Calculated properties

compound	symmetry	system	functional	remark	result
MgHgSi2As4	I-4	-	DFT-PBEsol	-	bulk modulus K 65 GPa
PS2	C2	-	HSE06+D3(BJ)	without LO-TO splitting	ω_max(Γ) 524 cm-1
Nb₂ScYO₈	P2	-	r²SCAN+D3(BJ)	doubtful: the cell and its end members may not have kept one structure	enthalpy of mixing ΔH_mix from the P2/c end members ScNbO₄ and YNbO₄ 26.49 meV/atom
RuTaN₂	Pmm2	-	PBEsol+DMFT	-	long-time d-shell moment in the paramagnet (maximum over sites) 0.126 Bohr magnetons; maximum equal-time d-shell moment 1.559 Bohr magnetons; effective mass enhancement 1.175
RbKZn2P2	P-3m1	-	PET-OMAD-S (machine-learned potential)	-	elastic modulus C44 17.75 GPa; Poisson's ratio from the Hill-averaged bulk and shear moduli 0.208; aggregate compressional wave velocity V_P 4.640 km/s; speed of sound (shear waves, polycrystal) 2.818 km/s; Debye temperature derived from elastic moduli 318.8 K
Ga6Se5S	P3m1	+1.6% uniaxial strain along [1-100]	HSE06+D3(BJ)	-	theoretical direct band gap 1.685 eV; strain-induced change in total energy 1.816 meV/atom; axial stress under uniaxial loading (tensile positive) 1.563 GPa
Co₂CaBP	I4mm	-	DFT-r2SCAN	-	ρ(300 K) 16.9 μΩ cm
Ruddlesden-Popper ZrBa₂O₄	I4/mmm	6 GPa	DFT-r2SCAN	-	lowest optical-branch frequency at the BZ center (negative for an imaginary mode) 94.90 cm-1; orientationally averaged electronic relative permittivity ε_r,∞ 4.199; long-wavelength index of refraction (isotropic average) 2.049; Δn (n_e − n_o) 0.040
AgAl₄LaS₈	R3m	-	DFT-PBEsol	-	bulk modulus K 73 GPa
ZrSeHCl	R3m	-	r²SCAN+D3(BJ)	-	maximum phonon frequency at Γ (simulation cell) 1316 cm-1
PtRuO₄	Cmmm	-2.4% (001) biaxial strain	SevenNet-0 (machine-learned potential)	-	lowest optical-branch frequency at the BZ center (negative for an imaginary mode) 106.6 cm-1
Cd₇Se₅Te₂	R3m	-	r²SCAN+D4	doubtful: it includes the strain energy of another functional's geometry	formation energy from the elements -0.67 eV/atom
CuAu-ordered Ga₀.₅Al₀.₅N	-	-	DFT-r2SCAN	-	volume 10.9 Å³ per atom
PdSbAs	Pmn2₁	-	optB88-vdW	-	lowest optical-branch frequency at the BZ center (negative for an imaginary mode) 77.12 cm-1
Sn₂PbCdS₃Se	Pm	-	DFT-PBEsol	without LO-TO splitting	ω_max(Γ) 236 cm-1
GaRu₈	I4/mmm	-	r²SCAN+rVV10	-	density of states N(E) averaged over approximately E_F ± 0.2 eV 0.770 states/eV per atom
W₃Ti₃Ge₂Si	P6̄2m	-	DFT-r2SCAN	-	density of states N(E) averaged over approximately E_F ± 0.2 eV 0.737 states/eV per atom
Cs₂O₈IBr	I4̄m2	-	DFT-PBEsol	-	lowest optical-branch frequency at the BZ center (negative for an imaginary mode) -37.88 cm-1; orientationally averaged electronic relative permittivity ε_r,∞ 2.610; long-wavelength index of refraction (isotropic average) 1.615; Δn (n_e − n_o) -0.013
rock-salt TaC	-	+1.6% (110) biaxial strain	DFT-PBEsol	doubtful	strain-induced change in total energy 11.39 meV/atom
Mo₄Nb	Fmmm	-	DFT-PBEsol	doubtful: it relaxed to a cell whose proportions differ from the given one's by over 8%	density of states N(E) averaged over approximately E_F ± 0.4 eV 0.547 states/eV per atom; maximum phonon frequency at Γ (simulation cell) 268.4 cm-1
AlSeCl	P1̄	-	r²SCAN+D3(BJ)	-	maximum phonon frequency at Γ (simulation cell) 560.2 cm-1
RbNa2P	Fm-3m	-	vdW-DF3-opt1	-	formation energy from the elements -0.30 eV/atom
Cu₂OSe	I4̄2d	-	PET-OMat-S (machine-learned potential)	-	volume 15.4 Å³ per atom
Hg2Zn2S3Se	R3m	-	DFT-PBEsol	doubtful	κ_L along the c axis at 300 K 0.768 W/m-K